Formula; Symmetry; Method; Result
PdAu9Ag2; P4/mmm; PBEsol; density of states within about 0.4 eV of the Fermi level 0.292 states/eV per atom
Co2SiGe3; Pn-3m; PET-OMat-S (machine-learned potential); bulk modulus 127 GPa